rev-vdW-DF2 predicts that the elementary step MoF$_3$* + * → MoF$_2$* + F* on Mo(111) (remark: this method puts whole depositions too far uphill) has a ΔE of reaction with adsorbates at infinite separation of 0.00 eV. r2SCAN on r2SCAN+rVV10 geometries gives the reaction Si-O + HF → Si-F + H-O of one molecule with one Si-O bond in bond-switch-generated a-SiO$_2$ of normal density (single 1.64 Å bond picked for low TS energy, attacked Si 4-fold coordinated by O, leaving O 2-fold coordinated by Si, bond angle at that O 129°) (remark: the same calculation in r2SCAN+rVV10 missed its lab check on reaction energies; the glass is a bond-switching model) a ΔE$_{rxn}$ (vs. free molecule + empty glass, negative = favourable) of -0.21 eV. optB88-vdW//r2SCAN+rVV10 gives the reaction Hhfac → hfac* + H* (by O-H scission; Hhfac = hexafluoroacetylacetone (enol)) on amorphous Al2O3 with 7.2 OH per nm² (1.11 nm² cell) (remark: not checked against measurements; one patch of a glass that a learned potential made; the path is probably at a poor site; the slab has a lower form) a final-state energy with products adsorbed, relative to reactants at infinite separation of -1.02 eV. rev-vdW-DF2 gives the surface step CH$_3$OH* + Cl* → CH$_3$O* + HCl* on an Rh(111) slab carrying 6.0 preadsorbed Cl atoms per nm² (1.01 nm² surface supercell) (remark: not checked against measurements) a ΔE of reaction with adsorbates at infinite separation of 1.11 eV. rev-vdW-DF2//r2SCAN+rVV10 predicts that the reaction RuO4 → RuO3* + O* at a full inhibitor layer of hexafluoroacetylacetone (enol) (bound by Hhfac → C5HO2F6* + ½ H2; 2.5 per nm²) on Ru(0001) (clean surface) (1.57 nm² surface unit cell) (remark: not checked against measurements; other bonds change too) has a final-state energy with products adsorbed, relative to reactants at infinite separation of -3.67 eV. RPBE//rev-vdW-DF2 gives the reaction IrCp(CO)* → Ir(CO)* + (Cp)* on Ir(111) (remark: this method puts whole depositions too far uphill) a ΔE of reaction with adsorbates at infinite separation of 0.46 eV. RPBE//r2SCAN+rVV10 predicts that the reaction HfCp(OMe)3 → HfC8H12O3* + H* + H* (in which further bonds part too; HfCp(OMe)3 = (cyclopentadienyl)trimethoxohafnium) on W(110) (clean surface) (1.13 nm² surface unit cell) (remark: not checked against measurements; other bonds change too) has a final-state energy with products adsorbed, relative to reactants at infinite separation of -2.26 eV. rev-vdW-DF2 predicts that the reaction Al(EtCp)Cl* → Al(EtCp)* + Cl* on Al-terminated RuAl(100) (remark: this method puts whole depositions too far uphill) has a ΔE of reaction with adsorbates at infinite separation of 0.37 eV. RPBE//rev-vdW-DF2 gives the reaction TiBr4* + Si* → TiBr3* + SiBr* on Si-terminated C49-TiSi2(021) (axes a < c < b) (remark: this method puts whole depositions too far uphill; the surface itself rearranges) a ΔE of reaction with adsorbates at infinite separation of -0.56 eV. rev-vdW-DF2//r2SCAN+rVV10 predicts that the reaction SiH2CH3* + H* → SiH2* + CH4(g) (elimination from an adsorbed fragment; the group's CH3 leaves with the other site's H) at two bonded surface atoms (Si-SiH2CH3 and Si-H) on otherwise H-passivated Si(110) surface (1.25 nm² surface cell) (remark: not checked against measurements; other bonds change too; the path's product lies well above the lowest) has a reaction energy ΔE with the products at infinite separation of 2.05 eV and an energy change on desorption of the product molecule (adsorbed → gas) of 0.13 eV.